Ca<sub>2</sub>LaFe<sub>3</sub>O<sub>9</sub> in P-3m1
functional: vdW-DF-C09
remark: doubtful: it includes the strain energy of another functional's geometry
formation energy: -2.5 eV/atom

MnAg3Pt5 in Imm2
functional: PET-OMat-S (machine-learned potential)
formation energy: -0.1 eV/atom

Bi2HgCaBa in Cmc21, orthorhombic
functional: SevenNet-l3i5 (machine-learned potential)
formation energy: -0.7 eV/atom

Y3In3ZrTe8 in R-3m
functional: r²SCAN+D3(BJ)-ATM+SOC
formation energy: -1.1 eV/atom

Sc<sub>5</sub>GaN<sub>6</sub> in C2/m
functional: vdW-DF3-opt2
remark: doubtful: it includes the strain energy of another functional's geometry
formation energy: -1.8 eV/atom

InGa<sub>5</sub>P<sub>6</sub> in Pmm2
functional: r2SCAN
formation energy: -0.5 eV/atom

Ti<sub>3</sub>WNi<sub>2</sub> in P4/mmm
functional: SOGGA
remark: doubtful: it includes the strain energy of another functional's geometry
formation energy: -0.2 eV/atom

RbAgAu2Se2 in C2/m
functional: HSE06
formation energy: -0.5 eV/atom

Mn<sub>3</sub>B<sub>2</sub> in P4/mbm
functional: PET-OMat-S (machine-learned potential)
formation energy: -0.4 eV/atom

Mg<sub>2</sub>OsRuO<sub>8</sub> in P2
functional: r2SCAN
remark: doubtful
formation energy: -1.7 eV/atom

Fe<sub>2</sub>Zr<sub>2</sub>CSi<sub>2</sub> in C2/m
functional: PBEsol
formation energy: -0.8 eV/atom

Rb<sub>2</sub>K<sub>2</sub>AuBr<sub>2</sub>Cl in P2/m
functional: r2SCAN
formation energy: -1.6 eV/atom

InAl<sub>4</sub>AsSb<sub>4</sub> in R3m
functional: HSE06
formation energy: -0.3 eV/atom

NbWSnS<sub>6</sub> in Cm, freestanding sheet, 1 layer
functional: r²SCAN+D3(BJ)-ATM
formation energy: -0.7 eV/atom

Bi<sub>2</sub>As<sub>2</sub>Se<sub>3</sub>O<sub>4</sub> in Amm2
functional: LDA
remark: doubtful: it includes the strain energy of another functional's geometry
formation energy: -0.8 eV/atom

PtNi<sub>3</sub>Ge<sub>4</sub> in Pm
functional: HSE06
formation energy: -0.4 eV/atom